With HSE06 on r2SCAN geometries, we obtain for an O atom (bonded to 2 In, 1 Ga and 1 Zn; to 2 In, 1 Ga and 2 Zn without the defect; 3.42 Å from the defect) at interstitial H (charge -1; as H on metal; nearest metals Zn at 1.6 Å, In at 1.9 Å, Zn at 2.4 Å, Zn at 2.5 Å and Ga at 2.9 Å) in a-In–Ga–Zn–O with cation ratio In:Ga:Zn = 2:1:3 (remark: such values missed their lab check; a learned potential made the glass; usually not the lowest form at this charge) a C_Q (e²qQ/h) of ¹⁷O of 2.59 MHz.
With r²SCAN, we obtain for an O atom (bonded to 2 Ga and 1 Zn; 2.77 Å from the defect) at an O vacancy (charge +2; the missing O was bonded to 1 In, 1 Ga and 1 Zn; nearest metals Zn at 1.8 Å, In at 2.3 Å, Ga at 2.5 Å, Ga at 3.5 Å and In at 4.0 Å) in a-InGaZnO4 at a low density of 5.24 g/cm³ (remark: not checked against measurements; a learned potential made the glass; includes a lasting rearrangement of the glass; without the cell's charged background, about 0.2 eV higher per unit of positive charge; with the core hole its sign may differ) an O 1s BE shift (initial state only) vs. mean O BE of the defect-free film of 0.13 eV and an initial-state O 1s core-level binding energy shift relative to the same atom in the defect-free structure of -0.05 eV.
Calculations on oxygen vacancy with incorporated nitrogen near the interface between amorphous Al2O3 and the amorphous InGaZnO4 beneath it (z = 6.4 Å into amorphous InGaZnO4, with z = 0 at interface 1) with HISS (remark: one site in one model; the passivant doesn't stay bonded at the defect; includes a wider rearrangement of the stack; an unsure charge correction; its depth differs with its charge; the same calculation in HSE06 missed its lab check) yield an ε(+5/+3) − E_VBM, a-InGaZnO4 of 1.75 eV.
With r2SCAN+rVV10//rev-vdW-DF2, we obtain for cyclo-CH(CH3)CH2CH2CH2CH2_ads at the Rh(100) surface (remark: the same calculation in rev-vdW-DF2 missed its lab check on binding energies) a harmonic Gibbs free energy of adsorption at 10 Pa and 200 °C of 0.20 eV, a harmonic Gibbs free energy of adsorption at 10 Pa and 300 °C of 0.45 eV and a harmonic Gibbs free energy of adsorption at 10 Pa and 400 °C of 0.70 eV.
With HSE06 on r2SCAN+rVV10 geometries, we obtain for layered hexagonal (held flat) GaN with Be on 4.17% of the cation sites and Zr on 4.17% of the cation sites (stress-free, one quasi-random Ga44Be2Zr2N48 cell) (remark: not checked against measurements) a valence-band maximum relative to that of the wurtzite phase, aligned at the anions of 0.55 eV and a conduction band edge position relative to the wurtzite conduction band edge, aligned at the anions of -0.05 eV.
Calculations on Sc(N(CH3)2)3 adsorbed on Al/Sc-terminated Al3Sc(111) precovered with 5.4 C2H5 per nm² (simulation cell of 2.03 nm² in the surface plane) with optB88-vdW//rev-vdW-DF2 (remark: a rough estimate, and no saddle; the path's top lies elsewhere) yield an E_pen through the adlayer (relative to the gas phase) of 1.25 eV.
Calculations on m-ZrO2 (space group P21/c) with substitutional Sc at 6.25% of cation sites and Cl at 3.12% of anion sites (zero pressure, one Zr30Sc2O62Cl2 SQS) with r2SCAN+rVV10 yield an effective coordination of Sc atoms of 6.1, a mean bond distance of Sc to its bonded neighbours of 2.145 Å, an effective coordination of Zr atoms of 6.6, a mean bond distance of Zr to its bonded neighbours of 2.147 Å, an effective coordination of O atoms of 3.4 and a mean bond distance of O to its bonded neighbours of 2.145 Å.
Calculations on H2O/NiSi2(111) (Si-terminated, Si precoverage 15.6 nm⁻²) (simulation cell of 1.15 nm² in the surface plane) with RPBE//rev-vdW-DF2 (remark: the same calculation in rev-vdW-DF2 missed its lab check on clean surfaces) yield an E_ads (negative if bound) of 0.06 eV.
With HSE06, we obtain for a substitutional Al impurity at the Li site in trigonal NbLiO3 (remark: the host's gap is unsure) a (+2/+1) charge transition level below the CBM of 0.54 eV.
Calculations on HCOOH* → HCO* + OH* on CO-precovered Mo(110) (7.1 CO/nm²) (simulation cell of 1.12 nm² in the surface plane) with optB88-vdW//rev-vdW-DF2 (remark: the same calculation in rev-vdW-DF2 missed its lab check on clean surfaces' barriers; any barrier to entering the layer is left out) yield a transition-state energy referenced to the vapor-phase reactant of -1.25 eV.
Calculations on an O vacancy with added 2 H near the interface of amorphous Al2O3 on ZnO(11-20) (depth in ZnO = 0.5 Å, relative to interface 1) with TASK (remark: one site in one model; one charge is only metastable; the same calculation in HSE06 missed its lab check) yield a thermodynamic charge transition level ε(+2/+1) referenced to the ZnO valence band maximum of 4.62 eV, a thermodynamic charge transition level ε(+2/0) referenced to the ZnO valence band maximum of 2.23 eV and a thermodynamic charge transition level ε(+1/0) referenced to the ZnO valence band maximum of -0.16 eV.
Calculations on the band of the umbrella of CH3 bonded to C (2 modes per cell) at the reacting site after the step ZnEt* → Zn* + Et* (earlier: ZnEt2 dissociates at its bond to Et) on bare (0001)-oriented Ru (lateral cell size 1.0 nm²) with PBEsol (remark: such values missed their lab check in r2SCAN+rVV10; the product may have lower forms) yield an intensity-weighted band centre (harmonic) of 1313 cm⁻¹.
With LAK on r2SCAN geometries, we obtain for a Ga atom (bonded to 5 O; 2.88 Å from the defect) at interstitial H (charge +1; as a hydroxyl; nearest metals Zn at 2.3 Å, Ga at 2.3 Å, Zn at 2.8 Å, Ga at 2.9 Å and Ga at 3.0 Å) in a-In–Ga–Zn–O with cation ratio In:Ga:Zn = 1:3:2 (remark: such values missed their lab check; a learned potential made the glass; includes a lasting rearrangement of the glass) a ⁷¹Ga C_Q of -12.6 MHz.
With transition-state theory on RPBE//r2SCAN+rVV10, we obtain for the reaction O-Ge(OEt)3* + H2O → O-Ge(OH)(OEt)2* + EtOH (co-reactant's ligand exchange; following O-H* + Ge(OEt)4 → O-Ge(OEt)3* + EtOH; the grafted Ge is bonded to one O of the surface) on OH-terminated α-cristobalite SiO2(101) with 4.9 OH nm⁻² as single silanols (periodic cell with a 1.63 nm² cross section) (remark: r2SCAN+rVV10 missed its lab check on barriers; a higher saddle may lie on the way) a lg(r/s⁻¹) per vacant site for reaction from the gas phase at 100 °C and 1 Torr of -8.5, a lg(r/s⁻¹) per vacant site for reaction from the gas phase at 200 °C and 1 Torr of -6.6, a lg(r/s⁻¹) per vacant site for reaction from the gas phase at 300 °C and 1 Torr of -5.4, a lg(r/s⁻¹) per vacant site for reaction from the gas phase at 400 °C and 1 Torr of -4.5, a log10 of the rate constant (s⁻¹) for reaction from the adsorbed state at 100 °C of -2.2 and a log10 of the rate constant (s⁻¹) for reaction from the adsorbed state at 200 °C of 0.7.
With LDA on PBEsol geometries, we obtain for structurally amorphous Co35Ti65 (MQ structure, ferromagnetic initial magnetization) (remark: a learned potential made the glass) an average size of the atomic magnetic moments of 0.00 Bohr magnetons and a largest atomic moment (magnitude) of 0.00 Bohr magnetons.
With r2SCAN+rVV10, we obtain for an O vacancy near the interface of amorphous SiO2 on monolayer MoS2 (7.5 Å from interface 1 in a-SiO2, coordinated by 2 Si) (remark: one site in one model; includes a wider rearrangement of the stack; not converged with the cell's size; the same calculation in HSE06 missed its lab check) a defect effective U parameter centered on charge state +1 of -2.68 eV.